First-principles data

## GdScO₂ (R3̄m), at 8 gigapascals
GGA-PBEsol results
cell length a: 3.506 Å
length of lattice vector c: 17.99 Å
volumetric mass density: 6.093 g/cc
average nearest-neighbor distance: 2.041 Å
shortest Gd–neighbor distance in the first coordination shell: 2.273 Å
longest Gd–X distance (X = first-shell neighbor): 2.273 Å

## MgCuO₂ (Cmme)
LDA results
mean density of states in a window of roughly ±0.4 eV centred on EF: 0.261 states/eV per atom

## BaRh₃B₂ (P6/mmm)
PET-MAD-S 1.6 (machine-learned potential) results
ΔHf: -0.51 eV atom⁻¹

## In2GaP2Sb (I-4m2), at 2 GPa
GW (G₀W₀@HSE06) results
calculated bandgap: 1.11 eV

## Zr₃Se₂ (I4/mmm)
r2SCAN+rVV10 results
average volume per atom: 21.6 Å³/atom

## YTi₂Rh₃ (P4/mmm)
r²SCAN results
ρ(300 K): 49.0 μΩ-cm

## Mg₂ScPb (P4/mmm)
r2SCAN+SOC results
average volume per atom: 22.4 Å³/atom

## InGaSbAs (Cc)
r²SCAN results
ΔHf: -0.31 eV atom⁻¹